Relaxed structures from a DFT study of interstitial O near the interface of ZrO2/SiO2 on Si(001)

They can include metastable forms and reference structures, such as a clean host or a free molecule. Learned potentials proposed many of the starting structures, and made any amorphous part.

A periodic cell (H8O261Si244Zr66, charge -2), relaxed in HSE06:
579
Lattice="10.8885 10.8885 0 -10.8885 10.8885 0 1.0815 -0.3679 38.1182" pbc="T T T"
O -7.825 8.249 -0.003
O 2.897 13.589 0.241
O -2.547 8.082 0.252
Si -1.43 9.263 0.295
O -7.93 13.576 0.294
Si 4.092 14.692 0.326
O -2.486 19.052 0.287
Si 1.643 1.76 0.351
Si 1.999 7.011 0.353
Si 4.136 9.325 0.438
Si -6.839 14.782 0.374
Si 2.079 17.901 0.39
Si -1.326 20.19 0.352
Si -3.675 6.947 0.508
Si -6.744 9.386 0.463
Si 1.683 12.533 0.498
Si -3.551 17.842 0.504
Si -1.676 3.568 0.634
Si -3.38 12.7 0.607
Si 7.577 12.66 0.609
Si -1.645 14.419 0.693
Si 0.263 8.136 1.553
Si -8.042 10.95 1.615
Si 0.317 19.002 1.588
Si 5.691 8.133 1.731
Si -2.412 10.9 1.736
Si 2.902 10.877 1.689
Si 5.726 13.62 1.695
Si -5.186 13.698 1.719
Si 0.14 2.737 1.843
Si -2.56 5.368 1.821
Si 3.006 5.462 1.779
Si -5.226 8.174 1.781
Si 8.53 10.898 1.789
Si 3.081 16.312 1.75
Si 0.16 13.583 1.908
Si -2.5 16.253 1.856
Si -1.083 6.784 3.012
Si -9.302 9.523 3.02
Si 1.55 9.496 3.034
Si 4.328 12.227 3.027
Si -6.593 12.264 2.994
Si -1.037 17.665 3.044
Si 1.559 4.141 3.101
Si 4.364 6.792 3.144
Si 7.063 9.531 3.062
Si -3.837 9.559 3.081
Si 1.606 15.009 3.099
Si -1.053 1.297 3.23
Si -3.927 4.081 3.187
Si -6.513 6.779 3.16
Si -1.089 12.145 3.23
Si -3.917 14.996 3.207
Si -2.461 8.149 4.396
Si -7.938 8.176 4.419
Si 2.945 8.173 4.421
Si -5.247 10.907 4.408
Si 5.675 10.875 4.424
Si -7.942 13.615 4.399
Si 2.971 13.596 4.411
Si -2.446 19.031 4.398
Si -2.5 2.697 4.474
Si 0.217 5.47 4.469
Si -10.59 10.818 4.518
Si 0.277 10.804 4.527
Si -2.505 13.582 4.475
Si 0.264 16.345 4.478
Si -5.213 5.441 4.564
Si -5.223 16.35 4.563
Si -1.138 4.084 5.817
Si 4.273 4.067 5.824
Si -3.806 6.818 5.831
Si 1.591 6.82 5.802
Si -6.573 9.531 5.796
Si -1.13 9.471 5.829
Si 4.309 9.526 5.8
Si -9.253 12.246 5.816
Si -3.886 12.236 5.805
Si 1.629 12.236 5.812
Si 7.02 12.229 5.808
Si 4.284 14.947 5.835
Si -1.121 14.96 5.809
Si -3.807 17.711 5.832
Si 1.606 17.716 5.811
Si -1.121 20.373 5.818
Si -2.505 10.867 7.14
Si 8.396 10.868 7.146
Si 0.237 2.712 7.162
Si -2.479 5.436 7.204
Si 2.93 5.452 7.163
Si 0.231 8.134 7.194
Si -5.201 8.174 7.168
Si 5.686 8.175 7.171
Si -7.913 10.892 7.191
Si 2.973 10.89 7.193
Si -5.232 13.603 7.164
Si 0.243 13.595 7.164
Si 5.668 13.594 7.168
Si -2.473 16.321 7.19
Si 2.942 16.341 7.167
Si 0.232 19.029 7.189
Si -1.149 1.349 8.508
Si -3.871 4.065 8.531
Si 1.58 4.099 8.521
Si -6.569 6.795 8.523
Si 4.313 6.793 8.518
Si -9.297 9.515 8.526
Si -3.838 9.531 8.533
Si 1.589 9.511 8.527
Si 7.05 9.535 8.532
Si -1.152 12.232 8.502
Si -3.87 14.955 8.523
Si 1.586 14.987 8.52
Si -1.124 6.791 8.571
Si -6.555 12.256 8.553
Si 4.335 12.253 8.554
Si -1.124 17.682 8.562
Si 2.969 2.769 9.871
Si -5.222 5.429 9.896
Si 0.227 5.424 9.919
Si 5.664 5.429 9.889
Si -7.918 8.167 9.886
Si -2.502 8.162 9.913
Si 2.969 8.164 9.888
Si 8.385 8.162 9.908
Si -5.175 10.899 9.896
Si 0.186 10.85 9.859
Si 5.712 10.898 9.901
Si 11.077 10.854 9.86
Si -2.523 13.58 9.88
Si 8.366 13.581 9.887
Si 2.974 13.658 9.871
Si 0.229 16.315 9.911
Si 1.574 1.367 11.108
Si 1.577 12.253 11.102
Si -1.191 4.072 11.231
Si 1.6 6.806 11.249
Si 7.001 6.802 11.246
Si -6.518 9.526 11.225
Si 4.369 9.52 11.227
Si -1.187 14.958 11.221
Si 1.601 17.696 11.243
Si 4.329 4.093 11.303
Si -3.884 6.801 11.254
Si -1.166 9.524 11.299
Si 9.722 9.526 11.293
Si -3.846 12.234 11.315
Si 7.04 12.236 11.319
Si 4.332 14.982 11.306
Si -7.906 10.963 12.434
Si 2.981 10.959 12.434
Si 0.18 2.64 12.47
Si 0.188 13.529 12.462
Si -2.541 5.447 12.614
Si 2.976 5.503 12.641
Si 0.233 8.156 12.613
Si -2.538 16.336 12.597
Si 2.978 16.395 12.636
Si 0.234 19.047 12.603
Si -5.195 8.172 12.659
Si 5.691 8.165 12.66
Si -2.545 10.838 12.727
Si 8.342 10.836 12.726
Si -5.199 13.605 12.688
Si 5.691 13.607 12.695
Si 1.535 4.033 13.741
Si 1.542 14.922 13.735
Si -9.211 9.593 13.768
Si 1.679 9.591 13.776
Si -1.151 6.804 13.967
Si -6.602 12.197 13.965
Si -1.093 12.201 13.957
Si 4.288 12.193 13.961
Si 9.784 12.202 13.965
Si -1.15 17.692 13.951
Si -6.628 6.922 14.074
Si 4.26 6.914 14.083
Si -3.867 15.002 14.051
Si 7.018 15 14.071
Si -3.875 9.469 14.179
Si 7.012 9.465 14.174
Si 2.622 2.511 15.105
Si 0.046 5.163 15.104
Si 2.628 13.4 15.1
Si 0.052 16.059 15.091
Si 0.564 0.172 15.183
Si -2.168 2.949 15.245
Si 0.569 11.061 15.191
Si -2.158 13.846 15.217
Si -5.034 5.769 15.348
Si 5.86 5.755 15.346
Si -7.604 8.775 15.25
Si 3.289 8.774 15.257
Si -5.781 10.394 15.26
Si 5.111 10.393 15.259
Si -2.64 7.84 15.502
Si 8.247 7.834 15.485
O 1.569 1.377 15.622
O 1.57 12.272 15.619
O -1.046 4.066 15.703
O -1.041 14.962 15.685
O -3.819 6.758 15.802
O 7.072 6.751 15.79
H 0.829 5.787 16.192
H 0.836 16.684 16.178
O 3.036 14.203 16.448
O 3.021 3.323 16.451
O -2.716 13.086 16.548
O 0.332 10.25 16.596
O 8.167 13.077 16.582
O 0.316 21.126 16.578
O 5.125 5.388 16.749
O 2.512 8.672 16.728
H -5.496 10.817 16.66
H 5.399 10.819 16.658
O 5.096 16.313 16.747
O 2.502 19.553 16.719
O -1.972 8.114 16.982
O -1.969 18.992 16.962
Si 1.305 9.378 17.58
Si 1.287 20.256 17.563
O -4.434 14.418 17.931
O 6.461 14.475 17.907
Si 2.561 3.399 18.001
O -0.865 5.948 18.036
Si -3.033 13.616 18.046
Si 2.566 14.279 17.996
O -0.855 16.823 18.014
O 1.048 4.017 18.124
Si 7.834 13.633 18.07
O 1.051 14.891 18.109
Si 5.308 4.643 18.165
Si -1.096 7.54 18.238
O 0.351 8.26 18.249
Si 5.291 15.559 18.155
Si -1.104 18.41 18.22
O 0.34 19.14 18.24
O -1.688 3.512 18.532
O -1.681 14.396 18.515
O 2.613 1.923 18.623
O 2.632 12.808 18.628
O 3.814 4.215 18.659
Si -0.409 4.528 18.693
O -8.938 10.281 18.717
O 1.972 10.282 18.739
O 3.807 15.11 18.654
Si -0.401 15.409 18.683
O -3.408 12.402 19.013
O 7.397 12.465 19.07
O -4.986 5.596 19.328
O 5.944 5.567 19.324
Si -8.871 11.66 19.571
Si 2.046 11.664 19.593
O -1.89 18.66 19.635
O -1.862 7.813 19.664
O 0.51 1.251 19.945
O -4.27 10.127 20.031
O 0.532 12.138 19.953
O 6.57 10.143 20.064
O -0.204 4.767 20.263
Si -3.379 11.469 20.32
Si 7.462 11.482 20.348
O -0.191 15.65 20.252
O -1.794 11.166 20.546
O 9.057 11.171 20.482
Si -4.566 5.239 20.856
O -7.998 11.489 20.91
O 2.915 11.516 20.936
Si -4.528 16.125 20.859
Si -0.568 1.044 21.108
O -3.121 4.588 21.118
Si -0.519 11.941 21.142
O -3.088 15.466 21.148
Si -1.713 18.918 21.235
Si -1.725 8.046 21.272
Zr -4.968 8.852 21.356
Zr 5.918 8.867 21.418
O -4.585 6.711 21.543
O 6.348 6.711 21.535
O -5.646 15.108 21.482
O 5.228 15.095 21.487
O -0.523 19.869 21.572
O 3.179 5.799 21.72
O 4.066 8.251 21.713
O -0.57 8.999 21.699
O -3.867 12.143 21.692
O 3.211 16.696 21.722
O 7.029 12.113 21.757
O -0.928 2.437 21.922
Zr -1.23 4.499 21.87
O -6.815 8.277 21.929
O -0.872 13.336 21.946
Zr -1.181 15.39 21.888
O -1.622 6.627 22.097
O -3.086 8.618 22.056
O 7.849 8.611 22.057
O -1.577 17.516 22.093
O 2.824 3.19 22.205
Si 3.848 4.423 22.238
O 1.515 7.761 22.221
O 2.819 14.082 22.246
O 1.486 18.588 22.232
Si 3.846 15.31 22.266
Si 2.992 7.257 22.387
O 0.149 11.213 22.426
O 10.945 11.186 22.402
Si 2.961 18.112 22.445
O -5.569 10.325 22.639
O 5.27 10.345 22.706
Zr -7.796 11.955 22.832
Zr 3.161 11.978 22.862
O 0.336 4.852 23.187
Zr 0.676 9.277 23.219
O 0.377 15.696 23.245
Zr 0.621 20.136 23.176
O -8.384 9.986 23.329
Zr -3.358 6.694 23.38
Zr 7.567 6.703 23.367
O 2.587 10.009 23.422
Zr -4.346 11.776 23.595
O -6.041 12.872 23.634
O 1.52 1.855 23.741
Zr 6.489 11.806 23.667
O 4.842 12.894 23.697
O 1.596 12.73 23.845
O 3.807 4.653 23.886
O -4.466 5.089 23.882
O 3.804 15.574 23.906
O -4.454 15.989 23.872
Zr -0.533 1.571 24.019
O -2.085 4.919 23.988
O 5.85 7.712 24.037
O -2.062 15.794 23.98
O 3.347 7.297 24.052
O -5.058 7.678 24.107
Zr -0.468 12.472 24.067
O -2.501 12.903 24.063
O 8.334 12.945 24.095
O 3.29 18.159 24.116
Zr 1.799 3.868 24.188
Zr -6.528 9.263 24.208
Zr 4.399 9.298 24.325
Zr 1.853 14.732 24.281
O 0.528 18.736 24.745
Zr -0.517 6.066 24.8
O -2.209 7.491 24.84
O 0.534 7.868 24.758
O -0.267 10.657 24.839
O 10.573 10.652 24.811
Zr -0.502 16.919 24.838
O -2.183 18.35 24.852
Zr 4.989 6.002 25.022
O -4.713 10.19 24.959
O 6.223 10.181 25.017
O -7.241 11.24 25.109
Zr -3.433 14.544 25.06
Zr 7.464 14.567 25.11
Zr 4.99 16.882 25.066
O 0.047 3.117 25.285
O 3.74 11.252 25.313
O 0.104 13.998 25.373
O 1.327 5.507 25.51
O -4.36 12.609 25.578
O 1.351 16.407 25.57
O 6.515 12.612 25.689
Zr -6.403 13.119 25.764
O 2.659 3.036 25.893
O 2.705 13.941 26.023
O -5.338 14.95 25.952
O 5.564 14.986 25.967
Zr 2.089 7.325 26.125
O -7.233 8.816 26.124
Zr 2.088 18.25 26.099
O 3.675 8.752 26.175
Zr 4.561 13.156 26.157
O -4.216 6.269 26.408
O 6.635 6.343 26.381
O 3.703 6.04 26.56
O -2.341 9.805 26.6
O 8.579 9.754 26.604
O 3.716 16.969 26.621
O -1.165 6.028 26.67
O -1.14 16.915 26.713
Zr -4.151 10.649 26.843
O 1.417 0.815 26.928
Zr -2.638 7.607 26.856
Zr 8.26 7.61 26.872
Zr -0.414 10.442 26.91
Zr 10.462 10.473 26.883
Zr 6.765 10.631 26.922
O -2.922 14.698 26.932
O -2.938 3.751 27.024
O 1.238 9.144 27.002
Zr -7.937 10.491 27.041
O 1.457 11.697 27.021
O 1.206 20.036 26.981
Zr 2.981 10.446 27.085
O -0.975 12.382 27.122
O 9.877 12.4 27.123
Zr 0.86 2.756 27.185
Zr 0.919 13.629 27.29
O -6.225 11.769 27.367
O 4.779 11.579 27.577
O -4.426 8.802 27.656
O 6.546 8.81 27.797
Zr -4.449 15.825 27.913
Zr 6.45 15.748 27.95
O 1.838 6.876 28.146
O -0.981 7.974 28.103
O -3.694 12.065 28.223
O 4.989 14.176 28.215
O 1.847 17.815 28.186
O -0.987 18.819 28.172
O 2.206 3.715 28.342
O -0.543 3.976 28.279
O 7.339 11.972 28.323
O -0.541 14.84 28.35
O -6.04 14.557 28.426
Zr -2.064 13.399 28.471
O 2.261 14.674 28.468
Zr 3.289 5.442 28.574
O -2.95 6.206 28.637
Zr 8.894 13.408 28.585
Zr 3.237 16.436 28.621
O -2.957 17.125 28.64
Zr -1.012 5.899 28.863
O 5.149 6.346 28.938
Zr -1.019 16.78 28.894
O -5.73 6.3 28.96
O -8.208 9.741 29.007
O 10.535 10.34 28.973
O -0.313 10.371 28.974
Zr 0.76 8.538 29.131
O 2.729 9.698 29.059
Zr 0.737 19.421 29.134
Zr -5.396 12.791 29.201
O 0.695 1.89 29.44
Zr 5.664 12.629 29.397
O -3.633 14.443 29.429
Zr -5.117 8.282 29.504
O 0.898 12.784 29.519
Zr 5.84 8.183 29.633
O 7.23 14.313 29.56
O -5.527 10.463 29.663
O -7.292 12.391 29.845
O 5.498 10.459 29.925
O 3.741 12.373 30.044
O 0.065 6.968 30.218
Zr 2.177 2.948 30.279
O -1.696 12.743 30.313
O 0.096 17.812 30.256
O 2.683 5.062 30.389
Zr 2.352 13.828 30.386
O 9.139 12.729 30.479
O 2.99 15.957 30.521
O -3.554 8.351 30.567
Zr -7.253 10.404 30.63
Zr 3.654 10.328 30.686
Zr 10.765 11.339 30.732
Zr -0.062 11.401 30.739
O -1.469 4.609 30.856
O 7.252 7.907 30.876
O 4.397 8.408 30.988
O -6.47 8.506 31.005
O 0.738 9.395 31.023
O 0.76 20.223 31.029
O -1.422 15.499 31.092
O -5.133 13.362 31.181
O 5.797 13.411 31.428
Zr -3.112 14.195 31.46
Zr 7.848 14.074 31.618
O 1.747 0.842 31.716
O 0.91 3.673 31.745
O 1.897 11.782 31.798
O 1.063 14.664 31.77
O 3.363 3.285 32.08
Si -0.425 4.503 32.078
Si -3.248 8.497 32.154
Si -0.307 15.39 32.247
O -3.826 4.926 32.292
Zr 0.182 7.91 32.345
O 9.694 10.788 32.348
O 3.472 14.25 32.307
O 2.179 7.29 32.401
O -1.826 7.878 32.415
Si 7.6 8.161 32.437
O -1.077 11.053 32.445
Si -6.189 13.359 32.436
O -3.941 15.685 32.42
O 2.411 18.118 32.414
Zr 0.218 18.798 32.394
Zr 2.436 5.224 32.547
O -6.721 11.792 32.48
O -3.485 10.024 32.614
Zr 2.533 16.1 32.631
O -1.747 18.673 32.608
O 0.156 5.838 32.724
O 4.28 5.931 32.664
O 3.178 9.805 32.746
O -3.079 12.704 32.689
Si 4.799 13.457 32.72
O 7.301 9.727 32.753
O 7.706 12.448 32.791
O 0.361 16.75 32.81
O -4.456 7.626 32.913
O -7.873 9.79 32.868
Si -8.23 11.359 33.031
O 4.245 11.963 33.036
Zr 4.001 7.782 33.074
Zr -6.822 8.001 33.098
Si 8.292 10.985 33.123
Si -2.531 11.261 33.122
Si 2.733 11.307 33.134
O 4.716 16.832 33.081
O -1.194 3.576 33.224
Si -4.536 5.966 33.266
O 6.48 7.282 33.338
O -0.823 14.479 33.486
Si 6.664 5.63 33.766
O -5.582 13.718 33.813
O 0.196 8.779 34.137
O 5.464 14.134 34.051
O 0.44 19.717 34.16
O 2.199 1.07 34.41
O 2.236 5.259 34.523
O 2.021 11.53 34.537
O -2.786 16.561 34.519
O 2.478 16.177 34.599
O -3.746 5.9 34.696
O -2.681 11.259 34.742
O 5.645 4.999 34.827
O 8.372 10.909 34.757
Si -0.863 3.471 34.874
O 3.388 7.566 34.967
O 3.654 18.504 35.001
Si -0.522 14.362 35.094
O 0.678 2.998 35.206
O -1.302 4.923 35.433
O 8.909 13.36 35.449
O 0.948 13.711 35.411
Si -5.622 14.338 35.405
O 3.564 3.027 35.547
O -1.676 7.489 35.472
Si 2.156 2.254 35.554
Si 2.371 6.453 35.587
Si -0.187 8.179 35.571
O 3.66 13.222 35.599
Si 5.24 13.595 35.586
Si 2.645 17.39 35.646
O -1.286 18.402 35.607
Si 0.128 19.186 35.643
Si -2.436 6.075 35.654
O 6.351 12.413 35.719
Si 2.145 12.651 35.705
O -1.709 13.482 35.683
O -0.632 15.842 35.742
Si 7.955 12.093 35.762
Si -2.966 12.463 35.8
O -4.369 13.217 35.764
Si -1.863 16.912 35.762
O 0.9 7.053 35.938
O 1.266 18.125 36.041
O -0.139 9.25 36.826
O 5.521 14.601 36.845
O 0.081 20.238 36.911
O 2.027 1.439 36.977
O 5.361 4.051 37.015
O 2.793 5.893 37.068
O 3.042 16.741 37.089
O -2.724 16.837 37.143
O -3.027 5.982 37.171
O 2.033 11.937 37.156
O 8.278 11.645 37.272
O -2.773 11.779 37.264
H -0.137 3.616 37.412
H -4.997 9.576 37.375
H 5.842 9.563 37.352
H 0.002 14.482 37.526
O 4.12 7.843 38.086
